## 2C_Se (adjacent sites, opposite Se planes) in freestanding 1L 2H-WSe$_2$
r²SCAN+rVV10 results
remark: such values missed their lab check
(-1/-2) thermodynamic transition level above the valence band edge: 1.70 eV
(-1/-2) thermodynamic transition level below the conduction band edge: 0.00 eV
(-1/-2) transition level referenced to vacuum: -3.65 eV

## alpha-Al$_2$O$_3$ in R$\bar{3}$c, $\mathrm{Zn_{Al}}$-$\mathrm{Zn_{Al}}$ associate, charge -1, spin 1/2, about C1 symmetry, nucleus: O with 3 Al at 1.82 to 1.92 Å and 1 Zn at 1.95 Å, 2.65 Å from the atom with the most spin
DFT-HSE06 results
remark: HSE06, which gave the structure, may spread the hole too far
l = 1 component of the spin population in the atom's PAW sphere: 0.026 electrons

## gaseous CaBr2, name: calcium dibromide
binary-encounter-Bethe (BEB) theory on G0W0 levels//ωB97X-D3(BJ) results
remark: not checked against measurements
Maxwell-averaged electron ionisation rate coefficient ⟨σv⟩ at T$_e$ = 2 eV: 6.4e-16 m³/s
Maxwell-averaged electron ionisation rate coefficient ⟨σv⟩ at T$_e$ = 3 eV: 4.8e-15 m³/s
Maxwell-averaged electron ionisation rate coefficient ⟨σv⟩ at T$_e$ = 5 eV: 2.7e-14 m³/s
Maxwell-averaged electron ionisation rate coefficient ⟨σv⟩ at T$_e$ = 10 eV: 1.2e-13 m³/s

## Ir(acac)3 adsorbed on Ir(111) precovered with 3.7 CO per nm², 1.61 nm² cell, acac: acetylacetonate
rev-vdW-DF2 results
d(C_ads–Ir_surf), shortest: 2.15 angstrom
d(O_ads–Ir_surf), shortest: 2.11 angstrom
d$_{max}$(C-C) within the adsorbate: 1.52 angstrom
length of the longest Ir-O bond within the adsorbed species: 2.08 angstrom
length of the longest C-O bond within the adsorbed species: 1.44 angstrom

## gas-phase dissociative electron attachment e⁻ + NbCl5(NMe3) → NbCl4(NMe3)⁻ + Cl
PBE0-D3(BJ)//ωB97X-D3(BJ) results
remark: not checked against measurements
thermochemical threshold at 0 K: 0.51 eV

## NiCl$_2$ adsorbed on Si-terminated NiSi$_2$(111) precovered with 15.6 Ni per nm², 1.15 nm² cell
rev-vdW-DF2 results
d(Ni_ads–Si_surf), shortest: 2.33 angstrom
shortest bond from adsorbate Ni to surface Ni: 2.42 angstrom
d(Cl_ads–Ni_surf), shortest: 2.23 angstrom
intra-adsorbate Ni–Cl bond length: 2.17 angstrom

## (0001) surface of β-Si$_3$N$_4$ bearing 6.0 NH$_2$ and 6.0 NH per square nanometer, band of the bend of NH bonded to two Si (the highest in wavenumber of 3 such; one mode per cell) at the reacting site after the step N-H* + HfBr4 → N-HfBr3* + HBr, 1.5 nm² cell
r²SCAN+rVV10 results
remark: such values missed their lab check in r2SCAN+rVV10; the product may have lower forms
harm. freq.: 1268 cm⁻¹

## V(C$_2$H$_5$)Cl$_3$···Zn(C$_2$H$_5$)Cl product complex formed by gas-phase ligand exchange between VCl$_4$ and Zn(C$_2$H$_5$)$_2$, doublet
r²SCAN-D4//ωB97X-D3(BJ) results
remark: not checked against measurements
enthalpy minus the summed enthalpies of the isolated reactants, all at 298 K: -88.0 kJ/mol

## Mo(CH$_2$CHCH$_2$)$_4$* → Mo(CH$_2$CHCH$_2$)$_3$* + CH$_2$CHCH$_2$* on Mo(110) precovered with 11.4 H atoms/nm², 1.75 nm² cell
RPBE//rev-vdW-DF2 results
remark: any barrier to entering the layer is left out
transition-state energy referenced to the vapour-phase reactant: 1.66 eV

## polar orthorhombic (Pca21) Hf$_{0.5}$Zr$_{0.5}$O$_2$ with N on 3.12% of the anion sites and compensating vacancies on 1.56% of the O sites, (111) film at -2% biaxial strain, one quasi-random Hf16Zr16O61N2 cell, uniform polarization reversal with oxygen crossing the cation planes, through Pbcm
DFT (LDA) results
remark: the same calculation in r2SCAN+rVV10 missed its lab check; real films switch at far lower fields
ideal coercive field from the steepest point of the switching energy profile, forward: 18.7 MV/cm
intrinsic coercive field for backward switching, from the steepest slope of the energy path: 19.1 MV/cm

## amorphous phase of In-Ga-Zn-O with 2:1:2 cation stoichiometry, In atom (neighbours O at 2.03, 2.12, 2.27, 2.34 and 2.53 Å; H at 1.80 Å; nearest metal Ga at 3.08 Å; 1.8 Å from the defect) at an O vacancy with one H 3.5 Å away (charge -1; as H on metal; the missing O was bonded to 2 In and 1 Zn; the metals nearest to the vacant site are In at 1.6 Å, Zn at 1.7 Å, Zn at 1.8 Å, In at 3.6 Å and Zn at 4.0 Å)
HSE06 on r²SCAN geometries results
remark: such values missed their lab check, which had only other elements; a learned potential made the glass; metals trap two of the electrons, and in HSE06 such forms are almost never as stable as charge +1
¹¹⁵In quadrupole coupling C_Q (eQV_zz/h): -388 MHz
electric field gradient asymmetry parameter: 0.29

## •C≡Si_3 centre near the polar-face 4H-SiC/SiO$_2$ interface, 0.8 Å into the 4H-SiC from interface 2, the C face, (000-1), of 4H-SiC against SiO2, total charge 0, reaction: C-F → bare C + F in a nearby bond
HISS + transition-state theory with a kT/h prefactor results
remark: one path at one site in one model; a lower spin state wasn't relaxed; not checked against measurements
log10 of the forward rate per second at 125 °C: -48.5
log10 of the forward rate per second at 400 °C: -23.2

## the aqueous equilibrium [Ba(H2O)9]²⁺ + H3SiO4⁻ ⇌ [Ba(H3SiO4)(H2O)8]⁺ + H2O, ligand, in any protonation state: silicate
ωB97M-V/SMD//B3LYP-D4 with no outer waters results
remark: this method missed its lab check; the method's mean absolute error on like measurements is 9.3 log units
lg K for complex formation at 25 °C: 3.3
standard reaction Gibbs energy at 25 °C: -19.0 kJ/mol

## 4-layer stack of GaS in AbbA CaaC BccB CbbC stacking, sites lettered from the bottom, anions in capitals
optB86b-vdW results
remark: not checked against measurements
vdW gap d$_{vdW}$ between layers 1 and 2 from the bottom (atomic plane to atomic plane): 3.137 angstrom
vdW gap d$_{vdW}$ between layers 2 and 3 from the bottom (atomic plane to atomic plane): 3.125 angstrom
vdW gap d$_{vdW}$ between layers 3 and 4 from the bottom (atomic plane to atomic plane): 3.161 angstrom

## bare amorphous HfO2, surface Hf atom (bonded to 5 O, and to O of the adsorbate; 1.8 Å below the adsorbate-free surface's top heavy atom) beside reacted acetylacetone (enol) (split into C5H7O2 (on Hf) and H (on O)), coverage 0.84 per nm²
HSE06 ΔSCF on r²SCAN+rVV10 geometries results
remark: its lab check passed, but had no case like this; one small patch, and a learned potential made the glass; other products may be lower; less sure for a transition metal in a compound
hafnium 4f7/2 core-electron binding energy shift (ΔCEBE) from the same level in the substrate: 0.34 eV

## S_1 on Al(110)
RPBE results
remark: not checked against measurements
energy change on adsorbing an isolated atom on the surface (negative if bound): -4.588 eV